Calculated properties

[LAK + Landauer transport] fluorite CoSi2 Σ11 (113)[1-10] STGB containing Si substituted for Co, solute coverage of 2.13 nm⁻² (remark: the same calculation in r2SCAN missed its lab check on pure metals' clean boundaries; the solute hardly binds there; the solute's site lies off the boundary plane; may not be converged): added area-specific resistance vs. the undoped boundary = 0.050 fΩ m², areal resistance = 2.11 fΩ m², electron reflection coefficient R (mean) = 62.7 %, Landauer conductance per unit area = 0.2971 ×10¹⁵ S/m²
[a collision-limit estimate on ωB97M(2)//PBE0-D3(BJ)] the gas-phase reaction [Y(OEt)3]2 → 2 Y(OEt)3 (remark: not checked against measurements): log10 k_∞ (s⁻¹), upper bound, 200 °C = -7.1, log10 k_∞ (s⁻¹), upper bound, 300 °C = -1.7, log10 k_∞ (s⁻¹), upper bound, 400 °C = 2.0
[r2SCAN ΔSCF on r2SCAN+rVV10 geometries] bare W(110), O atom (in CO; bonded to C, and to 2 W of the surface) of reacted W(CO)6 (split into C5O5W (on W) and CO (on W)), coverage 0.88 per nm² (remark: its lab check passed, but had no case like this; other products may be lower): O 1s core-level binding energy (CLBE, Fermi-level reference, aligned to one measured peak) = 531.90 eV
[harmonic transition-state theory on RPBE//rev-vdW-DF2] scission of chemisorbed CH2C(CH)CCH into adsorbed CH2C(C)CCH and adsorbed H on CsCl-type RuSi(110) with Ru/Si termination (remark: the surface itself rearranges): log10 of the forward rate coefficient in s⁻¹ at 200 °C = 2.4, log10 of the forward rate coefficient in s⁻¹ at 300 °C = 4.3, log10 of the forward rate coefficient in s⁻¹ at 400 °C = 5.7, log10 of the reverse rate constant in s⁻¹ at 300 °C, per site at unit coverages = 8.8
[PBEsol (partly with r2SCAN force constants) + T-matrix and Boltzmann transport] zincblende BAs, Si incorporated on the As sublattice (Si_As), charge state -1, free-carrier scattering neglected (remark: the same calculation in r2SCAN missed its lab check on dopants that give free carriers): n_defect for a 10% reduction in κ_L at 300 K = 1.2e+18 cm^-3, n_defect for a 50% reduction in κ_L at 300 K = 1.4e+19 cm^-3
[ωB97X-D3(BJ)] gaseous Ru(O)H2⁻, doublet, anion of: dihydridooxoruthenium: vibrational wavenumber in the harmonic approximation (mode 1 out of 6, lowest first) = 298 cm-1, vibrational wavenumber in the harmonic approximation (mode 2 out of 6, lowest first) = 551 cm-1, vibrational wavenumber in the harmonic approximation (mode 3 out of 6, lowest first) = 681 cm-1, vibrational wavenumber in the harmonic approximation (mode 4 out of 6, lowest first) = 976 cm-1, vibrational wavenumber in the harmonic approximation (mode 5 out of 6, lowest first) = 1836 cm-1, vibrational wavenumber in the harmonic approximation (mode 6 out of 6, lowest first) = 1861 cm-1
[PBE0-D3(BJ)//ωB97X-D3(BJ)] gas-phase dissociative ionization e⁻ + InH3(SMe2) → InH3 + Me2S⁺ + 2 e⁻ (remark: not checked against measurements): 0 K thermochemical limit for the reaction = 9.12 eV
[HISS] an O vacancy in amorphous InGaZnO4 of low density (5.24 g/cm³), 168-atom sample no. 1, Fermi level at the conduction band minimum, against ½O2 (remark: a learned potential made the glass; not checked against measurements; corrected for the glass's own relaxation): E_f + E_m (lowest formation energy, long-range migration barrier), q = +2 = 5.36 eV